Computed values

Formula & Space group & Functional & Result \\
\hline
ordered GaTa$_{0.5}$Nb$_{1.5}$O$_6$ & C2/m & r2SCAN & high-frequency relative permittivity 7.01; lowest optical phonon frequency -59 1/cm; max. Gamma-point phonon frequency (incl. LO/TO splitting) 845 1/cm; greatest of the three principal refractive indices 3.01; largest principal Born effective charge of Nb 12.19 e \\
GaGe$_2$Si$_2$As & P2$_1$2$_1$2$_1$ & r²SCANh & high-frequency relative permittivity 11.46; lowest zone-center optical phonon frequency 55 1/cm; max. Gamma-point phonon frequency (incl. LO/TO splitting) 414 1/cm \\
GeSi$_2$O$_6$ & P2$_1$2$_1$2$_1$ & r2SCAN & high-frequency relative permittivity 2.38; lowest zone-center optical phonon frequency 53 1/cm; max. Gamma-point phonon frequency (incl. LO/TO splitting) 1228 1/cm \\
RbLi3Lu2O5 & Cmcm & HSE06 & high-frequency relative permittivity 3.22; lowest zone-center optical phonon frequency 37 1/cm; max. Gamma-point phonon frequency (incl. LO/TO splitting) 683 1/cm \\